First-principles data

HSE06 on r2SCAN+rVV10 geometries gives an α-In2Se3-type monolayer of In2Te3 (relaxed from a polar start, fourfold metal below and sixfold above) (remark: not checked against measurements) an out-of-plane 2D polarization (positive upward) of -9.11 pC/m and an electrostatic potential step (vacuum above minus below) of -1.029 V.